With PBEsol at r²SCAN's lattice, we obtain for the Sb-N pair (Sb(Si)–Nᵢ) in diamond cubic Si [Fd3̄m] (charge 0, Cs symmetry, local vibrational mode: the highest of 3) an ω_harm (64-site cell, 1 k-point) of 981 cm⁻¹.
With rev-vdW-DF2, we obtain for the band of the Mo-N stretch of N bonded to C and Mo (mixed with the rock of CH3 bonded to C; C-N stretch of N bonded to C and Mo; one mode per cell) at the reacting site after the step O-H* + Mo(NtBu)2(NMe2)2 → O-Mo(NtBu)2(NMe2)* + HNMe2 on α-cristobalite SiO₂(101) with a single-silanol density of 4.9 nm⁻² (1.6 nm² supercell) (remark: such values missed their lab check in r2SCAN+rVV10; the product may have lower forms) a harmonic frequency of 1087 cm⁻¹.